First-principles data

Calculations on HfAuGa2 (P4/mmm) with r2SCAN yield a volume-specific absorption cross-section σ_abs/V of a small sphere in H₂O (400–700 nm) of 12 μm²/μm³ and a volume-specific absorption cross-section σ_abs/V of a small sphere in H₂O (700–1350 nm) of 5.7 μm²/μm³. With r²SCAN+rVV10, we obtain for PdRh2Te6 (C2/m) a bulk modulus B_0 of 81 GPa.